- Pca2_1 Hf0.5Zr0.5O2 (101) slab in vacuum (6 cation layers), polarization along the c axis, alternating Hf/Zr layers, per 37 Å² surface cell: 3 adsorbed H2O per side, 1 H⁺ moved from the positive to the negative side: one-shot HSE06 on r²SCAN+rVV10 orbitals and geometries (remark: not checked against measurements; sensitive to the arrangement of H; the k-mesh can miss a band edge) electron affinity χ of the positively poled surface, referenced to the bulk conduction band minimum 1.83 eV, E_vac − E_CBM(bulk) at the negative polar face 0.57 eV
- slab model of the monoclinic HfO2 (010) surface (P21/c, free-standing, 6 cation layers), with 2 adsorbed NH3 per face in a 26 Å² surface unit cell: r²SCAN+rVV10 (remark: not checked against measurements; sensitive to the arrangement of H; the k-mesh can miss a band edge) electron affinity (EA) based on the bulk conduction band edge, averaged over the top and bottom surfaces 0.17 eV